DFT results

| crystal | space group | case | functional | remark | result |
|---|---|---|---|---|---|
| zinc-blende GaP | F-43m | K on Ga's site, with the pure elements as reservoirs | r2SCAN with HSE06 band edges | not converged with the cell's size; not checked against measurements | formation energy for EF in the middle of the band gap 3.88 eV; most stable charge state with the Fermi level at midgap -1 e |
| rhombohedral BaTiO3 | R3m | Si on O's site, with the pure elements as reservoirs | rev-vdW-DF2 with HSE06 band edges | an unsure finite-size correction; not checked against measurements | formation energy for EF in the middle of the band gap 3.41 eV; most stable charge state with the Fermi level at midgap 6 e |
| ordered AlSb0.75As0.25 | P-43m | Bi-on-Sb substitution (Bi_Sb), ordered structure, atoms exchanged with the bulk elements | HSE | not checked against measurements | formation energy for EF in the middle of the band gap 0.59 eV; most stable charge state with the Fermi level at midgap 0.00 e; defect formation energy of the 0 charge state for EF at the valence band edge 0.59 eV |
| ordered Ga0.75Al0.25P | P-43m | As interstitial (As_i), ordered structure, atoms exchanged with the bulk elements | r2SCAN with HSE06 band edges | a lower state may be missing; the guest may have taken a host atom's site; not checked against measurements | formation energy for EF in the middle of the band gap 3.98 eV; most stable charge state with the Fermi level at midgap 1 e |
| rhombohedral AlLaO3 | - | Bi-on-La substitution (Bi_La), μi = μi(pure element) for every species | r2SCAN with HSE06 band edges | not checked against measurements | formation energy for EF in the middle of the band gap 6.95 eV; most stable charge state with the Fermi level at midgap 0.00 e |
| ordered Mg0.25Zn0.75Se | P-43m | Ga-on-Mg substitution (Ga_Mg), ordered structure, atoms exchanged with the bulk elements | rev-vdW-DF2 with HSE06 band edges | not checked against measurements | formation energy for EF in the middle of the band gap 1.23 eV; most stable charge state with the Fermi level at midgap 1 e |
| 2H-WSe2 | P63/mmc | interstitial Mo, with the pure elements as reservoirs | HSE | a lower state may be missing; a hybrid suits this metal reservoir poorly; not checked against measurements | formation energy for EF in the middle of the band gap 4.68 eV; most stable charge state with the Fermi level at midgap 1 e; defect formation energy of the +3 charge state for EF at the valence band edge 3.44 eV; defect formation energy of the +2 charge state for EF at the valence band edge 3.45 eV; defect formation energy of the +1 charge state for EF at the valence band edge 3.92 eV; defect formation energy of the 0 charge state for EF at the valence band edge 5.16 eV |
| ordered Mg0.5Zn0.5Se | P-4m2 | Mn interstitial (Mn_i), ordered structure, atoms exchanged with the bulk elements | r2SCAN+rVV10 with HSE06 band edges | a lower state may be missing; not checked against measurements | formation energy for EF in the middle of the band gap 0.78 eV; most stable charge state with the Fermi level at midgap 2 e |